DD-PBE0 on HSE06 geometries gives N on O's site next to N on O's site in monoclinic ZrO2 (P21/c) (charge +2, spin 1, on the O site with 3 Zr at a mean 2.09 Å and the O site with 3 Zr at a mean 2.09 Å, about C1 symmetry, nucleus: Zr with 6 O at 2.08 to 2.26 Å and 1 N at 2.29 Å, 3.04 Å from the atom with the most spin) (remark: the ground state is unsure; the isotropic part lacks core polarization) a b(⁹¹Zr) (axial hf coupling, A∥ = a + 2b) of -3.31 MHz.